DFT results

DFT-HSE06 run on BGeLi3O5 in #33 finished: calculated electronic band gap = 6.70 eV
DFT-HSE06 run on BaSrTaNbO7 in Cm finished: calculated E_g^dir = 3.71 eV, calculated E_gap with SO coupling = 3.24 eV
DFT-HSE06 run on Ni3O4Zn in #139 finished: atomic volume = 9.3 Å3/atom
DFT-r2SCAN run on MoN3Ta2 in #189 finished: rigidity modulus = 207 GPa, elastic modulus (E) = 520 GPa
DFT-r2SCAN run on Al4As2CsIr10Zn4 in #123 finished: atomic volume = 16.1 Å3/atom
DD-r2SCANH with spin-orbit coupling run on CdHg2S4Zn in #25 finished: calculated electronic band gap = 1.38 eV
RPBE run on YNi4Ge in Cccm, (110) surface finished: RPBE E_ads(N2, molecular) = -0.89 eV
DFT-r2SCAN run on NiSiV in #189, non-spin-polarized finished: atomic volume = 11.9 Å3/atom
DFT-r2SCAN run on Be3MgS6Zn2 (010) surface in #33 finished: VBM depth below vacuum = 6.71 eV
DFT-r2SCAN run on KMo12S26Sc in #174 finished: net spin moment = 0.00 μ_B/atom
HSE06+D3 run on Cd2FN in #122 finished: atomic volume = 17.4 Å3/atom
r2SCAN+rVV10 run on Cd4In4IrLi3Pd4 in #123 finished: bulk modulus K = 106 GPa
DFT-r2SCAN run on Be2S3Zn in #169 finished: formation energy from the elements = -1.12 eV atom⁻¹
r2SCAN+rVV10 run on Rb5Gd2Sc3O10 in C2/m finished: largest atom-resolved magnetic moment = 6.85 μB, magnetization = 0.00 T, ferromagnetic stabilization energy relative to the lowest competing magnetic order = -1 meV per magnetic atom
band alignment (HSE06, as a correction to r2SCAN) run on Sr2MoO5 in P1, (011) surface (remark: a learned potential puts a cut that couldn't be used 0.11 J/m² lower) finished: ΔE_c relative to GaN (HSE06) = -0.17 eV, valence-band discontinuity ΔE_v seen by holes from GaN (HSE06 hybrid functional) = 0.47 eV, HSE06 barrier min(Φ_e, Φ_h) for injection from GaN at the most stable surface = -0.17 eV
r2SCANh run on Ag15GeN32P15Zn in #82 finished: formation energy from the elements = -0.19 eV atom⁻¹